First-principles data

B3LYP-D4/C-PCM run on fourth intermediate in the aqueous cleavage of the Si-N bond of Si(NHSiH3)(NH2)2-NHSiH3 (a cluster model of silicon nitride) by water, 3 further explicit waters, in pure water, associative path; at this point: adduct finished: Si-N distance (bond to the leaving group) = 1.754 Å, Si-O distance (new bond) = 1.608 Å, angle between the new bond and the bond to the leaving group = 117 degrees
rev-vdW-DF2 run on an adlayer of atomic F on Al-terminated D023-ZrAl3(110), 1.47 nm² cell finished: work function (0.7 per nm²) = 4.21 eV, mean Bader charge per adsorbate (0.7 per nm²) = -0.98 e, work function (2.0 per nm²) = 4.26 eV, mean Bader charge per adsorbate (2.0 per nm²) = -0.98 e
r²SCAN with semicore states run on amorphous 1:3:2 indium-gallium-zinc oxide, Zn atom (bonded to 4 O at 1.93 to 2.01 Å), non-defective cell, melt-quench realization 6 (remark: such values missed their lab check; a learned potential made the glass) finished: quadrupole coupling C_Q of ⁶⁷Zn = 14.1 MHz
PBEsol ΔSCF on r²SCAN+rVV10 geometries run on ZrO2(-111) (monoclinic, clean surface), C atom (bonded to 2 H, N and C, and to Zr of the surface) of intact adsorbed Zr(NEtMe)4, adsorbate coverage of 0.75 per nm² (remark: not checked against measurements) finished: core-level C 1s binding-energy shift (relative to C bonded to 2 H, N and C in gaseous Zr(NEtMe)4) = -0.11 eV
r²SCAN+rVV10 run on cation-codoped polar orthorhombic ZrO2 containing Ca (6.25% of cation sites) and Ta (12.5% of cation sites), cell and ions relaxed to zero stress, single Zr26Ta4Ca2O64 SQS cell finished: mean static permittivity (at fixed strain) = 27.4, static permittivity along the long axis a (at fixed strain) = 22.1, static permittivity along b (at fixed strain) = 31.5, static permittivity along the polar axis c (at fixed strain) = 28.6
HSE06 hybrid DFT run on wurtzite GaN (space group No. 186), iron-for-gallium substitution next to a boron-for-gallium substitution, charge 0, spin 5/2, about C1 symmetry, nucleus: Fe with 4 N at 1.95 to 2.02 Å, part of the defect and with the most spin finished: net spin on the atom (in its Voronoi cell) = 4.138 electrons, net s spin on the atom (in its PAW sphere) = 0.017 electrons, net p spin on the atom (in its PAW sphere) = 0.090 electrons, net d spin on the atom (in its PAW sphere) = 3.935 electrons
PBEsol ΔSCF on HSE06 geometries run on amorphous In3GaZn2O8 with an amorphous Al2O3 overlayer, In atom (bonded to 4 O at 2.04 to 2.32 Å and 1 Zn at 2.95 Å; 2.0 Å from the defect's centre; 7.0 Å into the amorphous In3GaZn2O8 from the interface) at an O vacancy (charge 0; 5.2 Å into the amorphous In3GaZn2O8 from the interface) in a stack (remark: atoms' shifts narrowly missed their lab check; one small model of the interface) finished: core-level In 3d binding-energy shift (relative to the same atom without the defect) = -0.15 eV, initial-state part of the In 3d shift (relative to the same atom without the defect) = 0.30 eV, final-state (screening) part of the In 3d shift (relative to the same atom without the defect) = -0.45 eV
r²SCAN ΔSCF on r²SCAN+rVV10 geometries run on (111) surface of TiN with a full NH overlayer where the next nitrogen layer would lie, surface N atom (bonded to H and 3 Ti, and to Al of the adsorbate; 0.2 Å above the adsorbate-free surface's top heavy atom) beside the adsorbed product of the step N-H* + AlMe3 → N-AlMe2* + CH4, adsorbate coverage of 1.08 per nm² (remark: its lab check passed, but had no case like this; an idealized termination; the product may have lower forms) finished: core-level N 1s binding energy (from the Fermi level, calibrated to one measured line) = 397.15 eV, core-level N 1s binding-energy shift (relative to the substrate's own line) = -0.07 eV, initial-state part of the N 1s shift (relative to the substrate's own line) = -0.72 eV, final-state (screening) part of the N 1s shift (relative to the substrate's own line) = 0.65 eV